Simulation summary

r2SCAN run on Ti2Ge (P-62m) finished: phonon-limited resistivity at 300 K along the best direction in r2SCAN, with any correction for spin-orbit coupling = 16.18 μΩ cm
r2SCAN run on yttrium scandium sulfide (YSc₂S₄) (No. 65) finished: density = 3.48 g/cm³, energy above competing phases = 80 meV/atom, cohesive energy = 5.64 eV/atom, states at Fermi level = 0.26 per eV per atom
r2SCAN run on beryllium arsenide (BeAs₂) (No. 98) finished: net moment = 0.0 μB per atom
r2SCAN run on Y2Hf2N3 (C2/m), (201) surface finished: surface energy = 1.7 J/m²
r2SCAN run on Pr2Er3Se6 (C2/m) finished: resistivity at 300 K = 34 μΩ cm
r2SCAN+D4 run on bismuth telluride (Bi₈Te₃) (No. 166) finished: bulk modulus = 32 GPa
r2SCAN run on gadolinium zirconium oxide (Gd₂ZrO₅) (No. 63) finished: volume = 16 Å³ per atom
r2SCAN run on zinc tin antimonide (No. 122) finished: volume = 32 Å³ per atom
r2SCAN run on Y4NiMn3O12 (P-1) finished: shear modulus = 80 GPa, Young's modulus = 211 GPa
HSE06 run on silver magnesium gallium sulfide (AgMg₂GaS₄) (No. 121) finished: lattice thermal conductivity in its best direction at 300 K by the Boltzmann equation in HSE06 = 3.87 W/(m K)
r2SCAN+U run on CrO2 (Pnma) finished: largest atomic moment = 1.88 μB, magnetisation = 0.75 T, size of the spin polarisation at Fermi level = 100 %, lead of parallel spins over the best other order = 68 meV per magnetic atom [measured: CrO2 (rutile, P42/mnm): saturation magnetisation = 0.647 T (293 K)]
r2SCAN run on zirconium nickel silicide (Zr₃Ni₄Si₄) (No. 71) finished: density = 6.42 g/cm³, energy above competing phases = 55 meV/atom, cohesive energy = 5.79 eV/atom, states at Fermi level = 0.58 per eV per atom
an optimally tuned hybrid with spin-orbit coupling run on Ba2ZrS4 (I4/mmm) finished: computed band gap = 1.8 eV
r2SCAN+rVV10 run on CsAs₂Te₄ (No. 1) finished: volume = 38 Å³ per atom
r2SCAN run on K₂VTe₃O₁₂ (No. 166), (112̄3) surface finished: surface energy = 0.8 J/m²
PBEsol run on scandium titanium nitride (ScTi₄N₅) (No. 71) finished: logarithmic mean energy of the phonons that couple = 36.0 meV, London penetration depth without defects = 40 nm, coherence length without defects = 93 nm, spread of the superconducting gap over the Fermi surface = 50 %, product of λ and the phonons' mean square energy = 1145 meV²